| formula | space group | system | theory | remark | result |
|---|---|---|---|---|---|
| reaction SiN(C(CH3)(NCH3))(CH3)* → Me-amd* + Si* on NiSi(111) | - | Me-amd: N,N'-dimethylacetamidinate | non-spin-polarized r²SCAN+rVV10//rev-vdW-DF2 | the same calculation in rev-vdW-DF2 missed its lab check; these minima needn't be the lowest | ETS − E_min, with min the local minimum just before the transition state 0.384 eV; activation energy for the back reaction from the local minimum just after the saddle point 0.492 eV |
| sinoite (Si2N2O) | - | N_{O}, charge +1, spin 1, about Cs symmetry, nucleus: Si with 4 N at 1.69 to 1.77 Å, 1.77 Å from the atom with the most spin, mean of 2 alike | r²SCAN on HSE06 geometries | HSE06, which gave the structure, may spread the hole too far; the isotropic part lacks core polarization | isotropic ²⁹Si hyperfine parameter A_iso 23.7 MHz; anisotropic part b of the silicon-29 hyperfine interaction (where A∥ = a + 2b) -0.17 MHz |
| polar orthorhombic (Pca21) Hf0.5Zr0.5O2 with Y on 12.5% of the cation sites, Ce on 6.25% of the cation sites and compensating vacancies on 3.12% of the O sites | - | stress-free, one quasi-random Hf13Zr13Y4Ce2O62 cell, uniform polarization reversal with oxygen crossing the cation planes, through Pbcm | r²SCAN+rVV10 | the polar phase is strongly distorted; a more distorted form of the stress-free polar phase is lower | volume per cation at the transition state 34.21 Å3; computed band gap (at the transition state) 2.18 eV |
| reaction Ru(cyclo[C(CH2CH2)CHCHCHCH])(EtCp)* → Ru(EtCp)* + cyclo[C(CH2CH2)CHCHCHCH]* on Ru(10-11) | - | - | harmonic transition-state theory on r²SCAN+rVV10//rev-vdW-DF2 | the same calculation in rev-vdW-DF2 missed its lab check on barriers | base-10 logarithm of the forward reaction rate constant in s⁻¹ at 200 °C 10.1; base-10 logarithm of the forward reaction rate constant in s⁻¹ at 300 °C 10.7; base-10 logarithm of the forward reaction rate constant in s⁻¹ at 400 °C 11.0; log10 of the reverse reaction rate per site in s⁻¹ at unit coverages and 300 °C 3.2 |
| gaseous BHBr | - | name: bromohydridoboron | binary-encounter-Bethe (BEB) theory on Hartree-Fock orbitals with an ωB97M-V threshold | not checked against measurements | electron-impact TICS at 70 eV 6.38 Å²; electron-impact TICS at 100 eV 5.97 Å²; electron-impact TICS at 200 eV 4.46 Å²; electron-impact TICS at 500 eV 2.50 Å²; electron-impact TICS at 1000 eV 1.48 Å² |
| Ir | Fm-3m | tantalum replacing iridium at the pure edge (1/2)⟨110⟩ dislocation, b = 1/2⟨110⟩, ξ ∥ ⟨112⟩, (111) glide plane, defect repeated periodically every 9.4 Å along the line | GGA-PBEsol | - | bulk value of the shortest Ta bond length 2.71 Å; q_Löwdin(Ta), bulk 0.08 e |
| MoNi4 | I4/m | r2SCAN structure | HSE06 hybrid DFT | - | specific Sharvin conductance, (001) plane 0.796 ×10¹⁵ S/m²; specific Sharvin conductance, (100) plane 0.571 ×10¹⁵ S/m²; specific Sharvin conductance, (110) plane 0.574 ×10¹⁵ S/m²; specific Sharvin conductance, (101) plane 0.748 ×10¹⁵ S/m²; specific Sharvin conductance, (111) plane 0.720 ×10¹⁵ S/m² |
| fcc Ni | - | Re_{Ni} | RPBE | - | local magnetic moment on the solute atom 0.1 μB; change in total magnetic moment due to the defect -2.4 μB |
| zinc-blende GaAs | - | Ru_{Ga}, M_tot = 1 μ_B at q = 0, M_tot = 2 μ_B at q = -1 | r2SCAN meta-GGA | the spin is unsure; from an extrapolated curve; such barriers missed their lab check, and real ones can be far lower | classical hole trapping barrier from configuration-coordinate potential energy curves, defect charge -1 before capture 1.20 eV |
| monoclinic (P21/c) ZrO2 with Al on 12.5% of the cation sites and compensating vacancies on 3.12% of the O sites | - | stress-free, one quasi-random Zr28Al4O62 cell | HSE06 on r²SCAN+rVV10 geometries | not checked against measurements; the polar phase is strongly distorted | highest occupied level relative to that of the polar Pca2_1 phase, aligned at the anions -0.02 eV; CBO with respect to the polar Pca21 phase, aligned at the anions -0.13 eV |
| glassy SiO2 of low density | - | one HCl molecule, closest guest–host pair H···O at 1.77 Å, in one cell's bottleneck, bounded by a ring of 8 Si plus 8 O and centred 2.79 Å from the nearest atom of the glass without the guest | PBE0-D3(BJ) on r²SCAN+rVV10 geometries | not checked against measurements; the glass is a bond-switching model; the top is approximate, as no saddle converged | permeation energy barrier ΔE_perm (top of the easiest pathway through the glass, with the free gas as zero) -0.07 eV; ETS − E_min for diffusion (TS: highest point of the easiest path through the glass, min: lowest-energy site) 0.39 eV |
| gas-phase EI fragmentation ZrCl4(PH3) + e⁻ → [ZrCl3(PH3)]⁺ + Cl + 2e⁻ | - | - | ωB97M-V//ωB97X-D3(BJ) | not checked against measurements | reaction threshold energy from thermochemistry at 0 K 11.17 eV |
| Nb2N | P-31m | Mo migration by the vacancy mechanism, on Nb's site, paired with a vacancy of Nb | r2SCAN meta-GGA | not checked against measurements | impurity–vacancy binding energy (positive if attractive) 0.19 eV |
| cubic Y2O3 | Ia-3 | F on O's site next to N on O's site, in its lowest form at each charge | DD-r²SCAN | not checked against measurements | lowest principal value of the force dipole tensor at defect charge q = 0 (positive when it dilates the crystal) 2.3 eV; second-largest principal component of the elastic dipole tensor for charge state 0 (positive if the defect expands the lattice) 3.3 eV; largest principal value of the elastic dipole tensor in charge state 0 (positive for lattice expansion) 5.5 eV |
| ScSi | Cmcm | Sc_{i} | LAK + defect scattering theory | not checked against measurements; another form has nearly the same energy | Δρ0,avg/c in the dilute limit 40.7 μΩ cm per at.% |
| rutile GeO2 | P42/mnm | interstitial B | r2SCAN meta-GGA | - | Bader charge of the B atom in charge state +3 2.42 e; Bader charge of the B atom in charge state +1 1.76 e |